First-principles data

We ran HSE12 on TiS2 [P6_3mc] (+0.8% biaxial strain in the (0001) plane) and found that its calculated minimum direct energy gap is 1.464 eV.